r²SCAN+D4 gives Zn3CdSe2Te2 (Pm, monoclinic) (at 1 GPa) (remark: doubtful) a harmonic average of the effective mass of holes over crystal directions of 0.475 mₑ. PET-OMat-S (machine-learned potential) predicts that Ni3PdFe2Mn2 (P4mm, tetragonal) (+1.5% uniaxial strain along [001]) has an atomic volume of 12 Å³/atom. RPBE gives zincblende SnGe an electronic DOS in a window of about ±0.2 eV centered on the Fermi energy of 0.045 states/eV per atom. DFT (PBEsol) predicts that MoW2TaP4 (Amm2, orthorhombic) has a ΔEf of -0.7 eV/atom. MACE-MPA-0 (machine-learned potential) gives AlScO3 (R32, rhombohedral) a softest optical mode frequency at q = 0 (negative if unstable) of 199.4 cm^-1. DFT (PBE) predicts that Pd2Pt2GeSi3 (Pm, monoclinic) (-0.5% biaxial strain in the (001) plane) has an electronic DOS in a window of about ±0.2 eV centered on the Fermi energy of 0.292 states/eV per atom, a strain-induced change in total energy of 0.574 meV atom⁻¹ and a mean in-plane stress σ∥ (positive = tensile) of -0.984 GPa. r2SCAN meta-GGA predicts that Pb2SeTe (P4/mmm) (+1.5% uniaxial strain along [110]) has a softest optical mode frequency at q = 0 (negative if unstable) of -58.92 cm^-1. DFT (PBEsol) gives a sheet of ZrSe3 (-0.8% biaxial strain in its plane) a strain-induced change in total energy of 1.354 meV atom⁻¹ and an average in-plane stress σ2D (+ tensile, − compressive) of -0.967 N/m. DFT (PBE) predicts that a free-standing 2D crystal of MoWTe4 (+1.2% biaxial strain in its plane) has a vacuum work function of 4.5 eV. r2SCAN meta-GGA gives Mo3WSi8 (C2/m, monoclinic) (-0.8% biaxial strain in the (001) plane) an atomic volume of 13 Å³/atom. optB86b-vdW gives MoTiN2 (P4/mmm, tetragonal) an electronic DOS in a window of about ±0.2 eV centered on the Fermi energy of 0.590 states/eV per atom and an average electron speed at the Fermi level of 5.287 10⁵ m/s. GFN1-xTB (tight binding) gives W2SSe3 (P-6m2) (remark: without LO-TO splitting) an ω_max(Γ) of 415 cm^-1.